Computed values

With r²SCAN, we obtain for interstitial W in rutile TiO2 (P42/mnm) (remark: the spin is unsure; a lower state may be missing; the guest may have taken a host atom's site) a number of unpaired electrons per defect of charge +6 of 0.0 and a number of unpaired electrons per defect of charge +4 of 0.0.
Calculations on the Oᵢ defect in aluminum nitride with r²SCAN (remark: the spin is unsure; a lower state may be missing) yield a number of unpaired electrons per defect of charge +1 of 1, a number of unpaired electrons per defect of charge 0 of 0.0, a number of unpaired electrons per defect of charge -2 of 0.0 and a local magnetic moment on the O atom in charge state +1, within its PAW sphere of 0.09 Bohr magnetons.
With r²SCAN, we obtain for the Wᵢ defect in hafnia (Pca2₁, #29) (remark: the spin is unsure; a lower state may be missing) a number of unpaired electrons per defect of charge 0 of 0.0, a local magnetic moment on the W atom in charge state +5, within its PAW sphere of 0.64 Bohr magnetons, a local magnetic moment on the W atom in charge state +4, within its PAW sphere of 1.35 Bohr magnetons, a local magnetic moment on the W atom in charge state +3, within its PAW sphere of 2.03 Bohr magnetons and a local magnetic moment on the W atom in charge state +1, within its PAW sphere of 0.71 Bohr magnetons.
Calculations on the Znᵢ defect in rutile germania with r²SCAN (remark: a lower state may be missing) yield a number of unpaired electrons per defect of charge +2 of 0.0 and a number of unpaired electrons per defect of charge +1 of 1.
Calculations on a vanadium-for-Ta substitution in B-tantala (C2/c, #15) with r²SCAN yield a number of unpaired electrons per defect of charge 0 of 0.0, a number of unpaired electrons per defect of charge -1 of 1, a number of unpaired electrons per defect of charge -2 of 2, a number of unpaired electrons per defect of charge -3 of 3, a local magnetic moment on the V atom in charge state -1, within its PAW sphere of 0.97 Bohr magnetons and a local magnetic moment on the V atom in charge state -2, within its PAW sphere of 1.73 Bohr magnetons.
With r²SCAN, we obtain for interstitial Ti in InAl7N8 (Cm) (an ordered alloy) (remark: the spin is unsure; a lower state may be missing) a number of unpaired electrons per defect of charge +4 of 0.0, a number of unpaired electrons per defect of charge +3 of 1, a number of unpaired electrons per defect of charge +2 of 2, a number of unpaired electrons per defect of charge +1 of 3, a local magnetic moment on the Ti atom in charge state +3, within its PAW sphere of 0.80 Bohr magnetons and a local magnetic moment on the Ti atom in charge state +2, within its PAW sphere of 1.45 Bohr magnetons.
Calculations on the B_N defect in beta-silicon nitride (2c site, 3-fold coordinated by silicon, average site–Si distance 1.73 Å) with r²SCAN (remark: the spin is unsure) yield a number of unpaired electrons per defect of charge +2 of 2, a number of unpaired electrons per defect of charge +1 of 1, a number of unpaired electrons per defect of charge 0 of 0.0, a number of unpaired electrons per defect of charge -1 of 1, a number of unpaired electrons per defect of charge -2 of 0.0 and a local magnetic moment on the B atom in charge state +2, within its PAW sphere of 0.49 Bohr magnetons.
Calculations on the Moᵢ defect in alpha-gallium(III) oxide (R3̄c, #167) with r²SCAN (remark: the spin is unsure; a lower state may be missing; the guest may have taken a host atom's site) yield a number of unpaired electrons per defect of charge +6 of 0.0, a number of unpaired electrons per defect of charge +5 of 1, a number of unpaired electrons per defect of charge +4 of 2, a number of unpaired electrons per defect of charge +3 of 3, a local magnetic moment on the Mo atom in charge state +5, within its PAW sphere of 0.85 Bohr magnetons and a local magnetic moment on the Mo atom in charge state +4, within its PAW sphere of 1.69 Bohr magnetons.
Calculations on Cl on P's site in zinc-blende AlP (F-43m) with r²SCAN yield a number of unpaired electrons per defect of charge +2 of 0.0, a number of unpaired electrons per defect of charge +1 of 1, a number of unpaired electrons per defect of charge 0 of 0.0 and a local magnetic moment on the Cl atom in charge state +1, within its PAW sphere of 0.02 Bohr magnetons.
With r²SCAN, we obtain for the Tiᵢ defect in bixbyite yttria (remark: the spin is unsure; a lower state may be missing) a number of unpaired electrons per defect of charge +4 of 0.0, a number of unpaired electrons per defect of charge +3 of 1, a number of unpaired electrons per defect of charge +2 of 2, a number of unpaired electrons per defect of charge +1 of 3, a local magnetic moment on the Ti atom in charge state +3, within its PAW sphere of 0.79 Bohr magnetons and a local magnetic moment on the Ti atom in charge state +2, within its PAW sphere of 1.46 Bohr magnetons.
With r²SCAN+rVV10, we obtain for C on S's site in 1T-HfS2 (P-3m1) a number of unpaired electrons per defect of charge +2 of 0.0, a number of unpaired electrons per defect of charge +1 of 1, a number of unpaired electrons per defect of charge -2 of 0.0 and a local magnetic moment on the C atom in charge state +1, within its PAW sphere of 0.28 Bohr magnetons.
Calculations on the Mo_Si defect in zinc-blende silicon carbide with r²SCAN (remark: the spin is unsure) yield a number of unpaired electrons per defect of charge +2 of 0.0, a number of unpaired electrons per defect of charge +1 of 1, a number of unpaired electrons per defect of charge 0 of 2, a local magnetic moment on the Mo atom in charge state +1, within its PAW sphere of 0.82 Bohr magnetons and a local magnetic moment on the Mo atom in charge state 0, within its PAW sphere of 1.60 Bohr magnetons.
With r²SCAN, we obtain for Co on Cu's site in Cu2O (Pn-3m) a number of unpaired electrons per defect of charge +1 of 3, a number of unpaired electrons per defect of charge 0 of 2, a local magnetic moment on the Co atom in charge state +1, within its PAW sphere of 2.29 Bohr magnetons and a local magnetic moment on the Co atom in charge state 0, within its PAW sphere of 1.99 Bohr magnetons.
With r²SCAN+rVV10, we obtain for the Ni_In defect in indium(III) phosphide a number of unpaired electrons per defect of charge 0 of 3, a number of unpaired electrons per defect of charge -1 of 2, a local magnetic moment on the Ni atom in charge state 0, within its PAW sphere of 1.26 Bohr magnetons and a local magnetic moment on the Ni atom in charge state -1, within its PAW sphere of 1.17 Bohr magnetons.
With r²SCAN, we obtain for the Znᵢ defect in CuAu-ordered Ga₀.₅Al₀.₅As (chemically ordered alloy) (remark: the spin is unsure; a lower state may be missing) a number of unpaired electrons per defect of charge +2 of 0.0, a number of unpaired electrons per defect of charge +1 of 1, a number of unpaired electrons per defect of charge 0 of 0.0 and a local magnetic moment on the Zn atom in charge state +1, within its PAW sphere of 0.16 Bohr magnetons.
With r²SCAN, we obtain for the Al_Zr defect in tetragonal zirconium dioxide (remark: a lower state may be missing) a number of unpaired electrons per defect of charge +3 of 0.0.